First-principles data

Formula	Symmetry	System	Theory	Remark	Result
AlN	P63mc	recoiling N atom, wurtzite structure, bonded to 4 Al, 192-atom cell at 0 K, kicked along [-0.79 -0.21 1 -0.34], 40° from pointing at a bonded neighbour, on a line that passes 1.2 Å from the Al atom 1.5 Å ahead	r²SCAN molecular dynamics	not checked against measurements; from the kinematics of one head-on collision with a free atom	minimum hydrogen ion kinetic energy to reach the recoil threshold for any stable defect 113 eV; minimum helium ion kinetic energy to reach the recoil threshold for any stable defect 41.1 eV; minimum boron ion kinetic energy to reach the recoil threshold for any stable defect 28.9 eV; minimum fluorine ion kinetic energy to reach the recoil threshold for any stable defect 29.1 eV; minimum argon ion kinetic energy to reach the recoil threshold for any stable defect 36.9 eV; minimum arsenic ion kinetic energy to reach the recoil threshold for any stable defect 53.5 eV
aqueous cleavage of the Si-O bond of Si(OH)2-O in the ring Si(OH)2O(Si(OH)2O)2 (a cluster model of strained SiO2) by HF	-	3 further explicit waters, etchant at 1 mol/L, associative path	ωB97M-V/SMD//B3LYP-D4	this method missed its lab check; the change with temperature is unreliable	Gibbs free energy barrier at 80 °C (largest rise from the reactants or any preceding minimum) 58.5 kJ/mol; log10 of the Eyring rate constant per bond (s⁻¹) at 80 °C and 1 M etchant 4.2
m-hafnium oxide	-	Moᵢ, charge +3, spin 1/2, about C1 symmetry, nucleus: O with 1 Mo at 2.04 Å and 3 Hf at 2.17 to 2.18 Å, 2.04 Å from the atom with the most spin	r²SCAN on HSE06 geometries	in a test radical the isotropic part was over 25% off the all-electron value	isotropic ¹⁷O hyperfine constant A_iso -5.04 MHz; axial component of the ¹⁷O hyperfine tensor, (A∥ − A_iso)/2 -7.89 MHz
ZrO₂ on Al₂O₃ (both amorphous)	-	O atom (bonded to 3 Al at 1.75 to 1.93 Å; 1.2 Å from the defect's centre; 3.2 Å into the amorphous Al2O3 from the interface) at an O vacancy (charge +2; 3.1 Å into the amorphous Al2O3 from the interface) in a stack	HSE06 ΔSCF	atoms' shifts narrowly missed their lab check; one small model of the interface; includes a wider rearrangement of the stack; atoms move off their sites; the defect has rebonded away from its first site	O 1s core-level shift relative to the same atom in the defect-free structure 1.24 eV
bare molybdenum(110)	-	HfCl4 adsorbed, 1.12 nm² cell, gas at 10 Pa	transition-state theory on rev-vdW-DF2//r²SCAN+rVV10	this method missed its lab check on desorption	log10 of the equilibrium site occupancy (fraction of sites) by the intact molecule at 250 °C, neglecting reactions 0.0
gaseous HfMeCl2	-	name: dichloro(methyl)hafnium	ωB97M-V without VV10//ωB97X-D3(BJ)	-	electric dipole moment 1.25 D
sinoite (disilicon dinitride oxide)	-	P_N	r²SCAN with HSE06 band edges	such peaks were too low in GaN	luminescence peak if a centre of charge -2 captures a hole radiatively 2.67 eV
isolated neutral K–Pt atom pair	-	lowest electronic state found, spin-unrestricted	scalar-relativistic r²SCAN	-	N↑ − N↓ at 0.3 Å separation 1; N↑ − N↓ at 0.35 Å separation 1; N↑ − N↓ at 0.4 Å separation 1; N↑ − N↓ at 0.45 Å separation 1; N↑ − N↓ at 0.5 Å separation 1; N↑ − N↓ at 0.6 Å separation 1
amorphous-phase InGaZnO₄	-	Zn atom (neighbours O at 1.92, 1.94, 2.01 and 2.04 Å; nearest metal Ga at 3.24 Å; 2.35 Å from the defect) at an O vacancy (charge +2; the missing O was bonded to 1 In, 1 Ga and 2 Zn; nearest metals Zn at 2.2 Å, Zn at 2.4 Å, In at 2.4 Å, Ga at 3.0 Å and In at 3.6 Å)	r²SCAN	such values missed their lab check; a learned potential made the glass; includes a lasting rearrangement of the glass	C_Q(⁶⁷Zn) 30.9 MHz; asymmetry parameter of the nuclear quadrupole interaction 0.27
Zr₂PdH₂	#139	r2SCAN structure	LAK + Boltzmann transport with a constant mean free path	the same calculation in r2SCAN missed its lab check	ordinary RH (B ∥ a, B → 0, 295 K) -1.02 ×10⁻¹⁰ m³/C; normal Hall coefficient at 295 K in a weak magnetic field parallel to c (negative for n-type conduction) 0.152 ×10⁻¹⁰ m³/C; ordinary Hall coefficient R0 in the weak-field limit at 295 K, averaged over directions (negative for electron-like carriers) -0.632 ×10⁻¹⁰ m³/C
zinc-blende silicon carbide	-	Ta_Si	DD-RSH-CAM + a hydrogenic model with r²SCAN's band mass	spin-orbit coupling matters here, and is left out; less sure for a partly filled d or f shell	(+/0) donor level above the valence band 2.40 eV; (+/0) donor level below the conduction band 0.04 eV
fluorite calcium fluoride	-	Cu_Ca	HSE06	this charge state isn't settled	minimum Cu–F interatomic distance in charge state +3 1.85 Å; Cu dopant offset from the lattice site at q = +3 0.46 Å; minimum Cu–F interatomic distance in charge state +1 1.93 Å; Cu dopant offset from the lattice site at q = +1 0.01 Å; minimum Cu–F interatomic distance in charge state 0 2.01 Å; Cu dopant offset from the lattice site at q = 0 0.01 Å